First-principles data

monoclinic SnZnCu$_2$SeTe$_3$ (#8), (0 1 0) surface, thickness t = 4.2 Å by HSE => electron affinity 4.29 eV
Ta3Mo (I4/mmm), (100) surface, 11.5 Å film by r2SCAN+SOC => calculated band gap 0.00 eV
pyrochlore Ti$_2$Gd$_2$O$_7$ by TASK => largest spin moment on one atom 6.743 μB; vs experiment: ordered moment = 1.9 μB (pyrochlore, for Gd, 0.25 K, less ordered Gd sublattice (1/4 of sites), 4-k model, neutron diffraction)
orthorhombic PtGeTe (#29) by PET-MAD-S 1.6 (machine-learned potential) => lowest optical phonon at the zone centre (negative if imaginary) 81.75 cm⁻¹
InTi$_3$, (10-10) film, ~10 Å thick by r²SCAN (remark: doubtful: the cells may differ in a second way, such as a distortion that only some of them made, so their differences needn't come from the stated change) => work function 4.22 eV
monoclinic WHf$_3$C$_4$ (#12), (0 1 0) surface, thickness t = 6.4 Å by r2SCAN+SOC => density of states within about 0.2 eV of the Fermi level 0.368 states/eV per atom
monoclinic InSc$_2$N$_3$ (#15) by GGA-PBEsol => volume 11.6 Å³/atom
trigonal CrLiCs$_2$Br$_6$ (#164) by GGA-PBEsol (remark: doubtful) => hole mass (harmonic mean over directions) 3.308 m_e
tetragonal VWO$_4$ (#113), point defect Nb$_{W}$, 25% Nb substitution by r²SCAN (remark: doubtful: the cells may be in different spin or electronic states, so their differences needn't come from the stated change) => net spin moment of the cell 11 μB
tetragonal Mn$_5$Nb$_4$Zr (#123), (1 1 0) surface, thickness t = 6.5 Å by GGA-PBEsol => calculated band gap 0.00 eV
orthorhombic SnNiCoSb (#51) by r²SCAN => elastic Debye temperature 357.4 K
tetragonal Ga$_4$Pd$_3$Ba (#123), neutral point defect v$_{Ba}$, 32-site supercell, all Δμ = 0 relative to the elemental phases by PET-OMat-S (machine-learned potential) => formation energy 2.94 eV
trigonal PbScIO$_6$ (#149), (11$\bar{2}$0) surface, thickness t = 10.7 Å by HSEsol => ionization energy 8.00 eV
Al$_3$PtRu$_2$, (101) film, ~11 Å thick ({310} of the parent cubic lattice), outermost Al replaced by Cu by GGA-PBEsol => work function 4.47 eV
hexagonal InCo (#191), point defect Ga$_{In}$ (site 2 of 2), site fraction 1/18 by GGA-PBEsol => lattice constant a 5.165 Å, lattice constant c 4.301 Å, mean distance from the doped site to its 6 nearest neighbours 2.539 Å, change in volume per atom -1.070 %
MgRuO3 (P6322) by MACE-MPA-0 (machine-learned potential) => shear modulus (Hill average) 51.61 GPa, Young's modulus (Hill average) 136.3 GPa, elastic constant C11 175.4 GPa, elastic constant C12 88.17 GPa, elastic constant C13 77.40 GPa, elastic constant C33 344.4 GPa